Simulation summary

Q: What does HSE06 give for Cu2InGaS4 (I-4)?
A: The theoretical band gap is 1.7 eV.

Task: estimate the r2SCAN result for ZnZr6N3 (P21/m).
Answer: surface energy of the easiest face's energetically favored termination at the upper limit of the N chemical potential 1.69 J m⁻² and electron work function for the energetically most favorable surface orientation and termination in the nitrogen-rich limit 3.76 eV

Q: What does r2SCAN give for Sc3Pt4Al7 (C2/m)?
A: The magnetic moment is 0.0 μB per atom.

Q: What does r²SCANh give for Sn16O31S (Cm) (spin-paired calculation)?
A: The V/N is 12 Å³/atom.